Simulation summary

formula & symmetry & method & electron effective mass m* [m_e] \\
\hline
CsRb3Tl2Cl10 & Pmm2 & r2SCAN & 0.65 \\